DFT results

r2SCAN gives an ultrathin sheet of SiGe5P6 an enthalpy of mixing from the two-dimensional end members GeP and SiP of the same structure type of 1.198 meV/atom.
MACE-MPA-0 (machine-learned potential) predicts that an ultrathin sheet of Si2GeP3 has an enthalpy of mixing from the two-dimensional end members GeP and SiP of the same structure type of -2.515 meV/atom.